DFT-PBEsol run on UFe4B in P6/mmm (remark: doubtful) finished: formation enthalpy = -0.21 eV per atom